We ran DFT (r2SCAN) on the (211) surface of cubic BaBiO3 (space group Fm-3m) (ending in half a plane of BaBiO over 2 O) and found that its surface energy averaged over both terminations is 0.74 J/m^2 and its half the trace of the mean surface stress tensor (tensile positive) is 1.0 N/m.
We ran DFT (r2SCAN) on the (010) surface of AgAuS4 (space group P2/c) (ending in Ag over 2 S, from the bulk band edges) and found that its EA is 4.41 eV.